With r2SCAN+D3(BJ), we obtain for alpha-BiI a shortest Bi–X distance (X any atom) of 3.026 Å.

Calculations on BiFeO$_3$ (C2/m, #12) with PBEsol (remark: not the ground state) yield a shortest Bi–X distance (X any atom) of 2.244 Å.